| formula | space group | measured | theory | remark | result |
|---|---|---|---|---|---|
| C<sub>10</sub>H<sub>12</sub>N<sub>4</sub>O<sub>5</sub>S<sub>2</sub>Zn | C2/c | - | r²SCAN+rVV10 | - | energy above hull 168 meV/atom; cohesive energy 4.74 eV/atom; density 1.91 g/cm³ |
| NaCl-type PPa | - | - | r²SCAN | - | states at Fermi level with spin-orbit coupling 0.96 per eV per atom |
| GaGe<sub>2</sub>Pd<sub>7</sub> | I4/mmm | - | r²SCAN | - | volume 15.7 Å³ per atom |
| lanthanum hexaboride (LaB<sub>6</sub>) | Pm-3m | Debye temperature = 468 K (from resistivity below 300 K, all phonon modes considered) | r²SCAN | metallic, and in good metals electrons carry most of the heat | electronic thermal conductivity by Wiedemann Franz at 300 K 100 W/(m K); bulk over shear modulus 1.29; longitudinal sound speed 8.82 km/s; transverse sound speed 5.44 km/s; mean sound speed 6.00 km/s; Debye temperature 823 K; minimum lattice thermal conductivity 2.3 W/(m K) |
| Zr5Zn3 | I4/mcm | - | r²SCAN | - | magnetisation 0.23 T; spin polarisation at Fermi level -11 % |
| CeCr<sub>2</sub>O<sub>6</sub>V | R3 | - | r²SCAN+U | - | mean electron effective mass 13.00 electron masses |
| MgO<sub>7</sub>P<sub>2</sub>V | P-1 | - | r²SCAN+U | - | nearest neighbours (P–O) 1.50 Å; nearest neighbours (V–O) 2.04 Å; nearest neighbours (Mg–O) 2.07 Å |
| Tl2HgSnS4 | I-42m | - | r²SCAN+rVV10 | - | electrons per atom (filled shells, Tl 6s) 1.8; band centre from the valence band top (filled shells, Tl 6s) -4.43 eV; electrons per atom (filled shells, Tl 6p) 1.0; electrons per atom (filled shells, Hg 5d) 10; band centre from the valence band top (filled shells, Hg 5d) -6.67 eV; electrons per atom (filled shells, Sn 5s) 1.2 |